Computed values

Q: What does ωB97X-D3(BJ) give for gaseous Y(vinyl)3 (name: trivinylyttrium)?
A: The Y-C distance (center to ligand) is 2.310 Å, the smallest C-Y-C angle is 118 degrees and the largest C-Y-C angle is 123 degrees.